Calculated properties

Crystal & Case & Theory & Remark & Result \\
\hline
Fm-3m Li2Se(110) on Pm-3m SrMnO3(110) & - & r2SCAN+rVV10 with HSE06 band edges & - & VBO (Li$_{2}$Se − SrMnO$_{3}$) 0.90 eV; CBO (Li$_{2}$Se − SrMnO$_{3}$) 2.63 eV \\
NiP/Si(100) & - & r2SCAN meta-GGA & - & interfacial energy γ 0.89 J m-2 \\
Ni$_{3}$Ge(110)/ScPdSb(110) interface & - & r2SCAN+rVV10 & this method failed a lab check: work of separation & work per unit area to separate the interface into two free surfaces 3.23 J m-2 \\
Sb$_{2}$S$_{3}$(100)/BaTe$_{3}$(001) stack & - & r2SCAN+rVV10 with HSE06 band edges & - & VBO (Sb$_{2}$S$_{3}$ − BaTe$_{3}$) 0.21 eV; CBO (Sb$_{2}$S$_{3}$ − BaTe$_{3}$) 0.61 eV \\
amorphous SiO$_{2}$/largely crystalline HfO$_{2}$ stack with an Be–Ho oxide layer (50% Be, 50% Ho) at a total cation areal density of 10.9×10¹⁴ cm⁻² & - & r2SCAN with HSE06's opening & a learned potential made the glass; this method failed its lab check; 4f levels left out & calculated slab band gap 5.002 eV \\
HfS$_{2}$(0001) covered by ScAl$_{3}$(111) & - & r2SCAN+rVV10 with HSE06 band edges & this method failed a lab check: a barrier's change between two metals on one substrate & φ$_{Bn}$ 0.27 eV; φ$_{Bp}$ 1.57 eV \\
ScAl$_{3}$(100)/SrMg$_{2}$Sb$_{2}$(0001) interface & - & r2SCAN+rVV10 & this method failed a lab check: work of separation & work per unit area to separate the interface into two free surfaces 1.23 J m-2 \\
InSe(0001) [P6$_{3}$/mmc]/In$_{4}$Sn$_{3}$O$_{12}$(001) stack & - & r2SCAN+rVV10 with HSE06 band edges & - & VBO (InSe − In$_{4}$Sn$_{3}$O$_{12}$) 2.08 eV; CBO (InSe − In$_{4}$Sn$_{3}$O$_{12}$) 0.42 eV \\
R-3m RbSmS2(10-14) on Pnma AlO2H(100) & - & r2SCAN+rVV10 with HSE06 band edges & 4f levels left out & VBO (RbSmS$_{2}$ − AlO$_{2}$H) 2.67 eV; CBO (RbSmS$_{2}$ − AlO$_{2}$H) -2.09 eV \\
In0.0625Al0.9375As0.0625P0.9375/In0.25Al0.625Ga0.125P on GaAs(001) & - & HSE06 + SOC & - & CBO (In$_{0.25}$Al$_{0.625}$Ga$_{0.125}$P − In$_{0.0625}$Al$_{0.9375}$As$_{0.0625}$P$_{0.9375}$) 0.201 eV; VBO (In$_{0.0625}$Al$_{0.9375}$As$_{0.0625}$P$_{0.9375}$ − In$_{0.25}$Al$_{0.625}$Ga$_{0.125}$P) -0.099 eV; calculated band gap E$_{g}$ of In$_{0.0625}$Al$_{0.9375}$As$_{0.0625}$P$_{0.9375}$ 1.919 eV; calculated band gap E$_{g}$ of In$_{0.25}$Al$_{0.625}$Ga$_{0.125}$P 2.020 eV \\
I-4 Ni3P(101) on Cmc21 Si2N2O(010) & - & r2SCAN+rVV10 & this method failed a lab check: work of separation & work per unit area to separate the interface into two free surfaces 2.15 J m-2 \\
VN/diamond(110) & - & r2SCAN with HSE06 band edges & this method failed its lab check & φ$_{Bn}$ 4.28 eV; φ$_{Bp}$ 1.02 eV \\
ScGa3 on β-Ga2O3(100) & - & r2SCAN meta-GGA & - & interfacial energy γ -2.23 J m-2 \\
La$_{5}$Si$_{3}$/BAs(001) & - & r2SCAN meta-GGA & - & interfacial energy γ -0.91 J m-2 \\
β-AlGa$_{0.5}$In$_{0.5}$O$_{3}$/β-Ga$_{1.25}$Al$_{0.75}$O$_{3}$ interface (substrate: β-Ga$_{2}$O$_{3}$(001)) & - & a dielectric-dependent hybrid + SOC & - & CBO (β-Ga1.25Al0.75O3 − β-AlGa0.5In0.5O3) 0.455 eV; calculated band gap E$_{g}$ of β-AlGa0.5In0.5O3 5.142 eV; calculated band gap E$_{g}$ of β-Ga1.25Al0.75O3 5.714 eV \\
C49-TiSi$_{2}$(010)/Si$_{0.5}$Ge$_{0.5}$(001) contact with Y replacing Ti at the interface & 1.62×10¹⁴ per cm² & HSE06 hybrid DFT & an idealized interface; the same calculation in r2SCAN failed its lab check & interface segregation energy relative to bulk C49-TiSi$_{2}$ -1.44 eV; change in electron barrier height upon doping -0.06 eV \\
ZrTe$_{3}$(001)/B(11$\bar{2}$0) interface & - & r2SCAN+rVV10 & this method failed a lab check: work of separation & work per unit area to separate the interface into two free surfaces 1.26 J m-2 \\
Sb$_{2}$Se$_{3}$(100)/Pb$_{2}$ZrTiO$_{6}$(110) [perovskite (100)] stack & - & r2SCAN+rVV10 with HSE06 band edges & - & VBO (Sb$_{2}$Se$_{3}$ − Pb$_{2}$ZrTiO$_{6}$) 0.24 eV \\
Bi(0001) on a scheelite-structured SrMoO$_{4}$(112) substrate & - & r2SCAN+rVV10 & this method failed a lab check: a work of adhesion's change between two substrates & reversible work per unit area to separate the interface into two free surfaces 0.34 J m-2; interfacial work of adhesion (bounded above by 2γ of the metal) 0.34 J m-2; contact angle θ 85 deg \\
Cu$_{3}$Au(111) on a Pb-terminated tetragonal perovskite-structured PbTiO$_{3}$(100) substrate & - & r2SCAN+rVV10 & - & interface distance d$_{int}$ 2.54 Å \\
epitaxial Lu$_{2}$O$_{3}$–Si(111) interface & - & r2SCAN with HSE06 band edges & this method failed its lab check & hole tunneling barrier 1.72 eV; CBM of Lu$_{2}$O$_{3}$ above the VBM of Si 3.25 eV \\
TaB$_{2}$/AlN(10$\bar{1}$0) & - & r2SCAN meta-GGA & - & interfacial energy γ 2.22 J m-2 \\
Mo(110) on a rock salt-structured NaF(001) substrate & - & r2SCAN+rVV10 with HSE06 band edges & - & φ$_{Bn}$ 3.30 eV \\
In in place of Ge at the interface of GeO2 on Ge(001) & 1.55×10¹⁴ per cm² & HSE06 hybrid DFT & a nearly equal site gives another shift; energies inside the insulator are largely the cost of charging the slab; a lone dopant may differ; an idealized interface; this method failed its lab check & E(Ge site, interior of Ge) − E(main interface site) 0.19 eV; substitutional impurity energy in the second atomic plane of germanium, referenced to the principal interface site 0.00 eV; energy with respect to the main interfacial site when replacing Ge in the first atomic layer of germanium 0.20 eV \\